compound; method; remark; valence offset (film less substrate) [eV]; conduction offset (film less substrate) [eV]
film of AlP(110) on trigonal Si3N4(10-10); r²SCAN+rVV10 with HSE06 band edges; -; 1.30; -2.58
film of SiO2(001) [P4_12_12] on SrSe(100); r²SCAN+rVV10 with HSE06 band edges; -; -3.47; 1.14
film of Sc2O3(110) on SiO2(100) [I-42d]; r²SCAN+rVV10 with HSE06 band edges; -; 0.79; -1.35
R-3 Zn2SiO4(11-20) on R-3 ZnTiO3(10-14); r²SCAN+rVV10 with HSE06 band edges; -; -0.26; -0.17
film of ZnGeP2(110) on CuInS2(110); r²SCAN+rVV10 with HSE06 band edges; not checked against measurements; 0.19; 0.87
Pnma ThSe2(001) on C2/c ZrMo2O8(20-1); r²SCAN+rVV10 with HSE06 band edges; -; 3.85; 0.57
R-3m NaInS2(10-11) on Ia-3 Y2O3(110); r²SCAN+rVV10 with HSE06 band edges; -; 0.52; -2.35
Pa-3 RuSe2(100) on I-42d CdSiAs2(101); r²SCAN+rVV10 with HSE06 band edges; -; -0.56; -0.79
P42/nmc ZrO2(001) on I4/mcm Ba3SiO5(001); r²SCAN+rVV10 with HSE06 band edges; -; -2.41; -1.65
film of rhombohedral GeTe(11-20) on TiS3(001); r²SCAN+rVV10 with HSE06 band edges; -; 0.79; 0.41
film of AgGaSe2(110) on CdSiAs2(110), lattice match 3; r²SCAN+rVV10 with dielectric-dependent hybrid r²SCAN band edges; this method missed its lab check; -0.56; -0.49
F-43m GaP(110) on Pm-3m SrZrO3(100); r²SCAN+rVV10 with HSE06 band edges; -; 1.76; -0.88
F-43m CuI(100) on I-42d CdSnP2(100), fit 3; HSE06 hybrid DFT; not checked against measurements; -0.29; 1.05
film of AlP(110) on Si3Ge(112) [diamond structure (110)]; r²SCAN+rVV10; not checked against measurements; -1.31; 0.12
film of BP(111)A on cubic GaN(111)B, lattice match 4; r²SCAN+rVV10 with dielectric-dependent hybrid r²SCAN band edges; not checked against measurements; 2.26; 0.77
film of As2Te3(001) on Si3Ge(110) [diamond structure (100)]; r²SCAN+rVV10 with HSE06 band edges; -; 0.45; 0.29
film of NiO(100) on BaCu2O2(001); r²SCAN+rVV10 with HSE06 band edges; -; -0.38; 1.66
film of MnF2(110) on Si2CN4(100); r²SCAN+rVV10 with HSE06 band edges; -; -0.05; -1.00
film of KN3(100) on V2O5(001); r²SCAN+rVV10 with HSE06 band edges; -; 1.93; 4.62
film of NaScO2(0001) on YOF(0001); r²SCAN+rVV10 with HSE06 band edges; -; 3.86; 2.99
Pnnm RuP2(010) on P-3m1 SnSe2(0001); r²SCAN+rVV10 with HSE06 band edges; -; 0.12; -0.10
film of InP(110) on CuAlTe2(110), lattice match 3; r²SCAN+rVV10 with HSE06 band edges; this method missed its lab check; -0.33; -1.06
P63mc InN(11-20) on I-42d AgInS2(101); r²SCAN+rVV10 with HSE06 band edges; -; -0.17; -0.94
P4/nmm LaSF(001) on Fd-3m Ge(100); r²SCAN+rVV10 with HSE06 band edges; -; -2.65; -0.97
film of K2PdCl6(100) on Ba3In2O6(001); r²SCAN+rVV10 with HSE06 band edges; -; -1.18; -1.16
film of Si(100) on SrBi2Ta2O9(100); r²SCAN+rVV10 with HSE06 band edges; -; 2.07; -0.55
film of CsGeI3(11-20) on RuP2(101); r²SCAN+rVV10 with HSE06 band edges; -; 0.59; 0.61
film of ZnSnP2(100) on Ge(100), lattice match 2; r²SCAN+rVV10 with dielectric-dependent hybrid r²SCAN band edges; this method missed its lab check; -0.79; 0.38
film of CaGeN2(001) on NaCl(100); r²SCAN+rVV10 with HSE06 band edges; -; 2.57; -0.10
film of Si3Ge(112) [diamond structure (110)] on cubic ZnS(110); r²SCAN+rVV10 with HSE06 band edges; not checked against measurements; 2.02; -0.56
film of BeP2(11-1) on SrTe(100); r²SCAN+rVV10 with HSE06 band edges; -; 0.39; -0.26
film of cubic HfO2(110) on LiCoO2(0001); r²SCAN+rVV10 with HSE06 band edges; -; -0.36; 0.81